r²SCAN+rVV10 run on an O vacancy near the interface of Si4O5N2 on Si(001), 4.7 Å into the amorphous Si4O5N2 from interface 1, total charge 0, reaction: among the atoms of Si-Si + H2, a step that breaks H-H and forms Si-H and Si-H (remark: one path at one site in one model; a more direct path may be much lower; may include a change elsewhere in the stack; not checked against measurements) finished: apparent activation energy relative to the separated neutral site and gas-phase H2 = 1.20 eV
HSE06 run on oxygen vacancy near the a-Al2O3/a-In3GaZn2O8 interface, 6.6 Å into the amorphous In3GaZn2O8 from interface 2, total charge 0, reaction: the O vacancy + H2 → 2 H on its cations (remark: one path at one site in one model; the H2 is bound to the site; an end point may not be fully relaxed; may include a change elsewhere in the stack; more than one step, with one saddle converged; not checked against measurements) finished: apparent activation energy relative to the separated neutral site and gas-phase H2 = 2.73 eV